We ran r2SCAN+rVV10 on Ga2SnTe (space group I-42d, no. 122) (at T = 300 K) and found that its a-axis κph within one 100 nm crystallite is 4.3 W/(m K), its lattice thermal conductivity along the b axis within a single 100 nm grain is 4.3 W/(m K) and its c-axis lattice thermal conductivity of a single 100 nm grain is 3.4 W/(m K). We ran r2SCAN+rVV10 on LiBaP (space group P63/mmc) (at 600 K) and found that its a-axis κph within one 100 nm crystallite is 1.3 W/(m K), its lattice thermal conductivity along the b axis within a single 100 nm grain is 1.3 W/(m K) and its c-axis lattice thermal conductivity of a single 100 nm grain is 1.1 W/(m K). When InAsO4 (space group I41/amd, no. 141) (at T = 600 K) is calculated with r²SCAN, the a-axis κph within one 100 nm crystallite is 2.6 W/(m K), the lattice thermal conductivity along the b axis within a single 100 nm grain is 2.6 W/(m K) and the c-axis lattice thermal conductivity of a single 100 nm grain is 3.3 W/(m K). We ran r²SCAN on La4Zr3O12 (space group P-1) (at 600 K) and found that its a-axis κph within one 100 nm crystallite is 2.0 W/(m K), its lattice thermal conductivity along the b axis within a single 100 nm grain is 2.3 W/(m K) and its c-axis lattice thermal conductivity of a single 100 nm grain is 1.9 W/(m K). We ran r²SCAN on TbCuS2 (space group P21/c) (at 300 K) and found that its a-axis κph within one 100 nm crystallite is 1.2 W/(m K), its lattice thermal conductivity along the b axis within a single 100 nm grain is 1.6 W/(m K) and its c-axis lattice thermal conductivity of a single 100 nm grain is 1.4 W/(m K). We ran r²SCAN on Cu2MnSiS4 (space group I-42m, no. 121) (at T = 300 K) and found that its a-axis κph within one 100 nm crystallite is 2.7 W/(m K), its lattice thermal conductivity along the b axis within a single 100 nm grain is 2.7 W/(m K) and its c-axis lattice thermal conductivity of a single 100 nm grain is 2.4 W/(m K). When SrCr4Se8 (space group R-3m, no. 166) (at T = 300 K) is calculated with r2SCAN+rVV10 (remark: metallic, and in good metals electrons carry most of the heat; the lattice part leaves out scattering by electrons, so may be too high), the a-axis κph within one 100 nm crystallite is 2.4 W/(m K), the lattice thermal conductivity along the b axis within a single 100 nm grain is 2.4 W/(m K) and the c-axis lattice thermal conductivity of a single 100 nm grain is 0.66 W/(m K). When Li2MnO2 (space group P-3m1) (at 300 K) is calculated with r2SCAN+U, the a-axis κph within one 100 nm crystallite is 6.0 W/(m K), the lattice thermal conductivity along the b axis within a single 100 nm grain is 6.0 W/(m K) and the c-axis lattice thermal conductivity of a single 100 nm grain is 4.0 W/(m K). When Rb2Ba3Cu2Sb2S10 (space group C2/m, no. 12) (at T = 300 K) is calculated with r2SCAN+rVV10, the a-axis κph within one 100 nm crystallite is 0.52 W/(m K), the lattice thermal conductivity along the b axis within a single 100 nm grain is 0.59 W/(m K) and the c-axis lattice thermal conductivity of a single 100 nm grain is 0.51 W/(m K). When Si2Se (space group Cmcm, no. 63) (at T = 600 K) is calculated with r2SCAN+rVV10, the a-axis κph within one 100 nm crystallite is 9.4 W/(m K), the lattice thermal conductivity along the b axis within a single 100 nm grain is 0.57 W/(m K) and the c-axis lattice thermal conductivity of a single 100 nm grain is 9.6 W/(m K). When MgCrF4 (space group C2/c, no. 15) (at T = 300 K) is calculated with r2SCAN+U, the a-axis κph within one 100 nm crystallite is 4.4 W/(m K), the lattice thermal conductivity along the b axis within a single 100 nm grain is 1.8 W/(m K) and the c-axis lattice thermal conductivity of a single 100 nm grain is 4.6 W/(m K). We ran r²SCAN on EuZrS3 (space group Pnma, no. 62) (at T = 600 K) and found that its a-axis κph within one 100 nm crystallite is 1.1 W/(m K), its lattice thermal conductivity along the b axis within a single 100 nm grain is 0.99 W/(m K) and its c-axis lattice thermal conductivity of a single 100 nm grain is 0.92 W/(m K). When CsSc5S8 (space group C2/m, no. 12) (at T = 600 K) is calculated with r²SCAN, the a-axis κph within one 100 nm crystallite is 0.95 W/(m K), the lattice thermal conductivity along the b axis within a single 100 nm grain is 2.2 W/(m K) and the c-axis lattice thermal conductivity of a single 100 nm grain is 0.73 W/(m K). We ran r2SCAN+rVV10 on Ba2ScGaSe5 (space group Cmc21) (at 600 K) and found that its a-axis κph within one 100 nm crystallite is 1.6 W/(m K), its lattice thermal conductivity along the b axis within a single 100 nm grain is 0.46 W/(m K) and its c-axis lattice thermal conductivity of a single 100 nm grain is 0.61 W/(m K). We ran r2SCAN+rVV10 on Mn2PS6 (space group P-31m, no. 162) (at T = 300 K) and found that its a-axis κph within one 100 nm crystallite is 27 W/(m K), its lattice thermal conductivity along the b axis within a single 100 nm grain is 27 W/(m K) and its c-axis lattice thermal conductivity of a single 100 nm grain is 1.2 W/(m K). We ran r2SCAN+U on SrFe(PO4)F2 (space group P21/c, no. 14) (at T = 300 K) and found that its a-axis κph within one 100 nm crystallite is 1.5 W/(m K), its lattice thermal conductivity along the b axis within a single 100 nm grain is 0.81 W/(m K) and its c-axis lattice thermal conductivity of a single 100 nm grain is 1.6 W/(m K). When GeSiAsP (space group P3m1, no. 156) (at T = 600 K) is calculated with r2SCAN+rVV10, the a-axis κph within one 100 nm crystallite is 14 W/(m K), the lattice thermal conductivity along the b axis within a single 100 nm grain is 14 W/(m K) and the c-axis lattice thermal conductivity of a single 100 nm grain is 0.72 W/(m K). We ran r²SCAN on CdZnS2 (space group Cm, no. 8) (at T = 300 K) and found that its a-axis κph within one 100 nm crystallite is 3.5 W/(m K), its lattice thermal conductivity along the b axis within a single 100 nm grain is 5.2 W/(m K) and its c-axis lattice thermal conductivity of a single 100 nm grain is 4.0 W/(m K). When BaRhIrO6 (space group P312) (at 600 K) is calculated with r²SCAN, the a-axis κph within one 100 nm crystallite is 2.5 W/(m K), the lattice thermal conductivity along the b axis within a single 100 nm grain is 2.5 W/(m K) and the c-axis lattice thermal conductivity of a single 100 nm grain is 0.94 W/(m K). We ran r2SCAN+rVV10 on Sr2MgP2 (space group Cmc21, no. 36) (at T = 300 K) and found that its a-axis κph within one 100 nm crystallite is 3.2 W/(m K), its lattice thermal conductivity along the b axis within a single 100 nm grain is 1.5 W/(m K) and its c-axis lattice thermal conductivity of a single 100 nm grain is 2.2 W/(m K). When CuF3 (space group R-3c) (at 600 K) is calculated with r²SCAN, the a-axis κph within one 100 nm crystallite is 5.0 W/(m K), the lattice thermal conductivity along the b axis within a single 100 nm grain is 5.0 W/(m K) and the c-axis lattice thermal conductivity of a single 100 nm grain is 7.6 W/(m K). When AgCoIrF6 (space group P-31c, no. 163) (at T = 300 K) is calculated with r2SCAN+U, the a-axis κph within one 100 nm crystallite is 1.8 W/(m K), the lattice thermal conductivity along the b axis within a single 100 nm grain is 1.8 W/(m K) and the c-axis lattice thermal conductivity of a single 100 nm grain is 0.79 W/(m K). We ran r²SCAN on CaSF (space group Cmce, no. 64) (at T = 300 K) and found that its a-axis κph within one 100 nm crystallite is 2.1 W/(m K), its lattice thermal conductivity along the b axis within a single 100 nm grain is 3.6 W/(m K) and its c-axis lattice thermal conductivity of a single 100 nm grain is 3.5 W/(m K). We ran r²SCAN on MoO3 (space group Pna21, no. 33) (at T = 600 K) and found that its a-axis κph within one 100 nm crystallite is 2.3 W/(m K), its lattice thermal conductivity along the b axis within a single 100 nm grain is 2.0 W/(m K) and its c-axis lattice thermal conductivity of a single 100 nm grain is 4.0 W/(m K). We ran r2SCAN+rVV10 on Sc3In3ZrSe8 (space group R-3m, no. 166) (at T = 300 K) and found that its a-axis κph within one 100 nm crystallite is 1.1 W/(m K), its lattice thermal conductivity along the b axis within a single 100 nm grain is 1.1 W/(m K) and its c-axis lattice thermal conductivity of a single 100 nm grain is 0.34 W/(m K). We ran r²SCAN on LuCuS2 (space group Pnma) (at 300 K) and found that its a-axis κph within one 100 nm crystallite is 1.1 W/(m K), its lattice thermal conductivity along the b axis within a single 100 nm grain is 1.8 W/(m K) and its c-axis lattice thermal conductivity of a single 100 nm grain is 1.2 W/(m K). We ran r²SCAN on Sr2Hf7O16 (space group R-3, no. 148) (at T = 600 K) and found that its a-axis κph within one 100 nm crystallite is 2.6 W/(m K), its lattice thermal conductivity along the b axis within a single 100 nm grain is 2.6 W/(m K) and its c-axis lattice thermal conductivity of a single 100 nm grain is 2.7 W/(m K). When Tb2O2S (space group P-3m1) (at 600 K) is calculated with r²SCAN, the a-axis κph within one 100 nm crystallite is 5.9 W/(m K), the lattice thermal conductivity along the b axis within a single 100 nm grain is 5.9 W/(m K) and the c-axis lattice thermal conductivity of a single 100 nm grain is 3.1 W/(m K). When InCrVF6 (space group P312, no. 149) (at T = 300 K) is calculated with r2SCAN+U, the a-axis κph within one 100 nm crystallite is 1.7 W/(m K), the lattice thermal conductivity along the b axis within a single 100 nm grain is 1.7 W/(m K) and the c-axis lattice thermal conductivity of a single 100 nm grain is 0.50 W/(m K). We ran r2SCAN+rVV10 on MgGa2Te2Se2 (space group P1) (at 600 K) and found that its a-axis κph within one 100 nm crystallite is 1.4 W/(m K), its lattice thermal conductivity along the b axis within a single 100 nm grain is 1.4 W/(m K) and its c-axis lattice thermal conductivity of a single 100 nm grain is 2.0 W/(m K). We ran r²SCAN on SrCa2F6 (space group I4/mmm, no. 139) (at T = 600 K) and found that its a-axis κph within one 100 nm crystallite is 2.8 W/(m K), its lattice thermal conductivity along the b axis within a single 100 nm grain is 2.8 W/(m K) and its c-axis lattice thermal conductivity of a single 100 nm grain is 2.0 W/(m K). When K2Zn3(SeO3)4 (space group C2/c) (at 300 K) is calculated with r²SCAN, the a-axis κph within one 100 nm crystallite is 0.48 W/(m K), the lattice thermal conductivity along the b axis within a single 100 nm grain is 0.73 W/(m K) and the c-axis lattice thermal conductivity of a single 100 nm grain is 0.73 W/(m K).